Computed values

r²SCAN+rVV10 gives the band of the bend of NH bonded to Mo and N (mixed with the rock of NH2 bonded to N; the higher in wavenumber of 2 such; one mode per cell) at the reacting site after the step O-MoCl4* + N2H4 → O-MoCl3(NHNH2)* + HCl (earlier: MoCl5 binds at O-H and loses Cl as HCl) on α-cristobalite SiO2(101) with 4.9 single silanols per nm² (1.6 nm² cell) (remark: the product may have lower forms) a relative contribution of the named vibration to the band of 63 %.

r²SCAN on HSE06 geometries predicts that the fluorine-vacancy pair (F<sub>O</sub>–Va<sub>O</sub>) in hafnium(IV) oxide (Pca2<sub>1</sub>, orthorhombic) (charge 0, spin 1/2, on the O site with 3 Hf at a mean 2.10 Å and the O site with 4 Hf at a mean 2.18 Å, about C1 symmetry, nucleus: Hf with 5 O at 2.05 to 2.33 Å and 1 F at 2.33 Å, with the most spin) (remark: hardly checked against measurements for such a metal; the electron may be partly the host's own; the orbital term is left out, and may be large; the isotropic part lacks core polarization) has a ¹⁷⁷Hf Fermi contact hyperfine interaction of -8.14 MHz and a ¹⁷⁷Hf dipolar HFC A<sub>dip</sub> (A∥ = A<sub>iso</sub> + 2A_dip) of -4.03 MHz.

r²SCAN gives chlorine at the nitrogen position (Cl<sub>N</sub>) in aluminium nitride (total magnetization (μB): 0 for q = 0, 1 for q = -1) (remark: this method missed its lab check) a (0/-) thermodynamic transition level above the valence band edge of 4.70 eV and a (0/-) thermodynamic transition level below the conduction band edge of 0.20 eV.

r²SCAN+rVV10//rev-vdW-DF2 predicts that adsorbed AlCl2I on the Al/Cu-terminated (001) facet of the η2 phase of CuAl (lattice parameters a > c > b) (remark: the same calculation in rev-vdW-DF2 missed its lab check on binding energies) has a Gibbs free energy change on adsorption (harmonic) at 200 °C and 10 Pa of -1.06 eV, a Gibbs free energy change on adsorption (harmonic) at 300 °C and 10 Pa of -0.79 eV and a Gibbs free energy change on adsorption (harmonic) at 400 °C and 10 Pa of -0.52 eV.